First-principles data

r2SCAN run on K2TaSnO6 (space group No. 225), neutral vacant K site, 30-atom host supercell, chemical potentials taken from the elemental phases finished: formation energy = 5.36 eV
HSE03 run on Y3Cu2Zn4 (space group No. 12) finished: density of states within about 0.2 eV of the Fermi level = 0.707 states/eV per atom